Calculations on monoclinic MoTaSnS6 (Cm) with r2SCAN+rVV10 yield a mean distance d_avg of the 6 nearest atoms from the Mo site of 2.454 Å.
With r2SCAN+rVV10, we obtain for monoclinic Hf2MoSnTe6S2 (P2/m) a mean distance d_avg of the 6 nearest atoms from the Mo site of 2.629 Å.
Calculations on Pt2MoTeSe5 (Cm) with DFT-PBEsol yield a mean distance d_avg of the 6 nearest atoms from the Mo site of 2.573 Å.
Calculations on monoclinic MoZrVTe6 (Cm) with r2SCAN+rVV10 yield a mean distance d_avg of the 6 nearest atoms from the Mo site of 2.798 Å.
Calculations on monoclinic CuP2MoSe6 (C2) with r2SCAN+rVV10 yield a mean distance d_avg of the 6 nearest atoms from the Mo site of 2.636 Å.
Calculations on monoclinic HfZr2MoN4 (C2) with DFT-PBEsol yield a mean distance d_avg of the 6 nearest atoms from the Mo site of 2.248 Å.
With DFT-r2SCAN, we obtain for Ca2MoRuO6 (C2/m) a mean distance d_avg of the 6 nearest atoms from the Mo site of 2.004 Å.